Computed values

[HSE06] 4H-silicon carbide (space group #186), oxygen–titanium defect pair (O_i–Ti_Si), 4H polytype, charge +1, spin 1/2, on the quasi-cubic site of Si, about Cs symmetry, nucleus: Si with 1 O at 1.69 Å and 3 C at 1.83 to 1.86 Å, 2.67 Å from the atom with the most spin: site spin magnetisation (Voronoi-cell integration) = 0.012 electrons, s-projected spin magnetization within the atom's PAW sphere = 0.002 electrons, p-projected spin magnetization within the atom's PAW sphere = 0.009 electrons, d contribution to the site's PAW-sphere spin magnetisation = 0.004 electrons
[HISS] Fe substituting for Ga near the SiO2/GaN interfaces on both polar faces, 3.2 Å into the GaN from its (0001) gallium-face interface with SiO2 (interface 1) (remark: one site in one model; one charge is only metastable): defect transition level (+1/0) above EV of GaN = -0.16 eV
[RPBE//rev-vdW-DF2] atomic N adsorbed on Rh(111) precovered with 1.3 hfac per nm², 1.57 nm² cell, hfac: hexafluoroacetylacetonate (remark: the same calculation in rev-vdW-DF2 missed its lab check on clean surfaces; the clean surface's cell may differ in width): ΔΔE_ads vs. clean surface (positive = weaker binding) = 0.06 eV
[PBEsol] wurtzite-type AlN containing 4.17 at.% substitutional phosphorus on an anion basis, mechanically free, Al48P2N46 cell, lowest of the unconstrained pathways found for reversing the polarization of 48 formula units (remark: not checked against measurements): transition-state energy for polarization switching, relative to the initial polar state = 91.4 meV per formula unit
[ωB97X-D3(BJ)] exchange reaction PtCl2(CO)2(g) + Al(N(CH3)2)3(g) → Pt(N(CH3)2)Cl(CO)2(g) + Al(N(CH3)2)2Cl(g): Pt-N bond length in the first product (bond formed by the reaction) = 2.02 angstrom, BO_Mayer(Pt–N) of the new bond in product 1 = 0.70, partial atomic charge (Hirshfeld) on Pt in product 1 = 0.35 e, r_Al–Cl (new bond in product 2) = 2.10 angstrom, second-product Mayer bond order for the newly created Al–Cl bond = 1.13, net charge on Al in the second product from Hirshfeld population analysis = 0.57 e
[BEEF-vdW on rev-vdW-DF2 geometries] bare Ni(111), ordered monolayer of the sulfonic acid C4H10O3S (R-SO3H → RSO3* + ½ H2, R = butyl), 4.81 molecules per nm², 1 per cell (remark: not checked against measurements): SAM formation energy per molecule vs the unfunctionalized surface and gas-phase precursor (negative if exothermic) = -0.89 eV, WF of the uncoated surface = 5.27 eV
[PBEsol on HSE06 geometries] wurtzite gallium nitride (space group #186), niobium incorporated on the gallium sublattice, charge 0, spin 1, about C3v symmetry, nucleus: Ga with 4 N at 1.94 to 1.97 Å, 3.09 Å from the atom with the most spin, mean of 3 alike (remark: the isotropic part lacks core polarization): isotropic hf interaction constant a of ⁶⁹Ga = 68.1 MHz, b(⁶⁹Ga) (axial hf term, A∥ = a + 2b) = 1.33 MHz
[r2SCAN] amorphous oxide with a metal composition of In:Ga:Zn = 4:1:1, In atom (neighbours O at 2.05, 2.09 and 2.14 Å; nearest metal Zn at 3.14 Å; 1.86 Å from the defect) with the most spin in its sphere at an O vacancy with one H 4.2 Å away (charge 0; as H on metal; the missing O was bonded to 1 In and 2 Ga; the metals nearest to the vacant site are In at 1.9 Å, Zn at 2.0 Å, In at 2.4 Å, In at 2.5 Å and Ga at 3.4 Å) (remark: not checked against measurements; a learned potential made the glass; the structure isn't a minimum in HSE06; this method's Ga and In couplings were 30 to 70% too small in two measured radicals; the isotropic part lacks core polarization; this form is never the stable one in HSE06): a_iso(¹¹⁵In) = 3457 MHz, weakest principal hyperfine coupling to the indium-115 nucleus = 3360 MHz, ¹¹⁵In A-tensor principal value (middle by absolute value) = 3367 MHz, ¹¹⁵In hyperfine coupling tensor principal component (largest in magnitude) = 3644 MHz